- Y3RuAl3Ge2 [P-62m]: r2SCAN meta-GGA Vzz(Y) 2.92 ×10²¹ V/m², EFG asymmetry (Y) 0.75, Vzz(Ru) 0.92 ×10²¹ V/m², EFG asymmetry (Ru) 0.00, magnitude of CQ(Ru) 10.2 MHz, Ru NQR frequency ν_NQR (highest line) 3.06 MHz
- MgTe5Zn4 [P3m1]: r²SCAN+rVV10 modulus of rigidity (G) 21.0 GPa, tensile modulus 55.0 GPa, Poisson ratio 0.31, density ρ 5.27 g/cc, inverse volume compressibility 48.5 GPa, universal anisotropy index A^U 0.36
- defect chalcopyrite Ga2HgSe4 [I-4]: r²SCAN+rVV10 C16 0.7 GPa
- Ga2RaSe4 [Cccm]: r²SCAN+rVV10 Vzz(Ra) 13.4 ×10²¹ V/m², EFG asymmetry (Ra) 0.16, Vzz(Ga) -1.67 ×10²¹ V/m², EFG asymmetry (Ga) 0.25, magnitude of CQ(Ga) 6.89 MHz, Ga NQR frequency ν_NQR (highest line) 3.48 MHz
- InMnPt6 [P4/mmm]: r2SCAN meta-GGA formation energy from the elements -0.47 eV atom⁻¹
- CsLa2LiSe4 [Cmcm]: r²SCAN+rVV10 hole effective mass along c 0.78 mₑ, hole mass along the a-axis 2.2 mₑ, effective hole mass parallel to b 3.6 mₑ
- La4AsTe2S [P2/m]: r²SCAN+rVV10 Vzz(As) 0.66 ×10²¹ V/m², EFG asymmetry (As) 0.96, magnitude of CQ(As) 4.97 MHz, As NQR frequency ν_NQR (highest line) 2.84 MHz, Vzz(S) -0.34 ×10²¹ V/m², EFG asymmetry (S) 0.15
- Mg3NP [R-3c]: r²SCAN + SOC valence-band spin splitting Δv 0.00 meV, spin-splitting coefficient αVB 0.00 eV Å, spin splitting of the conduction band 0.00 meV, CB spin-splitting coefficient α 0.00 eV Å
- H3IrY [Cmcm]: r2SCAN meta-GGA PDOS(EF) of yttrium 4d orbitals per eV per atom of Y 0.15, PDOS(EF) of iridium 5d orbitals per eV per atom of Ir 0.16, PDOS(EF) of hydrogen 1s orbitals per eV per atom of H 0.016
- NdTaO4 [P2/c]: r2SCAN meta-GGA ratio of bulk modulus to shear modulus 2.22, longitudinal wave velocity 5.60 km/s, shear wave velocity 2.97 km/s, average sound velocity 3.32 km/s, Debye temp. 418 K, minimum lattice thermal conductivity κ_min 1.1 W m-1 K-1
- NiPdSr6 [P-31c]: r2SCAN meta-GGA mean atomic volume 42.4 Å^3/atom
- Cl8Co2SnTl [R-3]: r²SCAN+U+rVV10 average Bader volume of Tl 33.0 Å³, average Bader volume of Co 12.7 Å³, average Bader volume of Sn 16.5 Å³, average Bader volume of Cl 28.9 Å³
- Ca2GeSe4 [Pnma]: r²SCAN+rVV10 effective hole mass parallel to b 0.95 mₑ, hole mass along the a-axis 1.3 mₑ, hole effective mass along c 3.2 mₑ
- Mg2CuAu3 [Cmmm]: r2SCAN meta-GGA N(EF) with SOC 0.27 per eV per atom
- NaMgP [P4/nmm]: HSE06 hybrid DFT calculated electronic band gap 2.42 eV
- CsH6N2Te [C2/c]: r²SCAN+rVV10 CIELAB lightness L* 37, CIELAB a* (+ red, − green) 7, yellowness (b*) -16, chroma in the CIE L*a*b* colour space 17
- C16H11OCl [P1]: r²SCAN+rVV10 C45 -2.6 GPa, C46 0.5 GPa, C56 0.5 GPa
- B12LaSc [P4/mmm]: r2SCAN meta-GGA interband imaginary permittivity ε″ at 3 eV 9.3, interband imaginary permittivity ε″ at 5 eV 9.1
- IrMgPdZn [Pmmm]: r2SCAN meta-GGA Ir 5d PDOS per atom integrated over occupied states 8.6, centroid of the occupied Ir 5d PDOS (EF = 0) -2.08 eV, Pd 4d PDOS per atom integrated over occupied states 9.6, centroid of the occupied Pd 4d PDOS (EF = 0) -3.03 eV, Zn 3d PDOS per atom integrated over occupied states 10, centroid of the occupied Zn 3d PDOS (EF = 0) -6.85 eV
- Ba2Sn2As2P [C2/m]: r²SCAN+rVV10 unscreened free-carrier plasma energy ħω_p 2.06 eV, smallest principal Drude plasma energy ħω_p 1.07 eV, lowest plasmon energy ħω_pl 11.49 eV, solar absorptance αs (opaque) 61 %, daylight transmittance of a 10 nm film 33 %, hyperbolic window width 0.22 eV
- Cs2EuF6Na [Fm-3m]: r²SCAN shifted to the HSE06 gap photon energy at which the direct absorption coefficient reaches 10 μm⁻¹ 8.44 eV, direct absorption coefficient at 589 nm 0.00 per μm, ideal solar cell efficiency η (thickness L = 0.5 μm, direct absorption) 0.0 %
- Fe3Na7O8 [P-1]: r²SCAN+U shortest Fe–O distance 1.84 angstrom, shortest Na–O distance 2.23 angstrom
- Cu3Ni2Sc3 [P-62m]: r2SCAN meta-GGA (remark: metallic, and in good metals electrons carry most of the heat) ratio of bulk modulus to shear modulus 3.30, longitudinal wave velocity 5.04 km/s, shear wave velocity 2.34 km/s, average sound velocity 2.64 km/s, Debye temp. 316 K, minimum lattice thermal conductivity κ_min 0.87 W m-1 K-1
- Cl5K2LiPu [Cmc2_1]: r²SCAN+U Cl 3p PDOS per atom integrated over occupied states 5.6, centre of gravity of the occupied Cl 3p states with respect to the top of the valence band -5.65 eV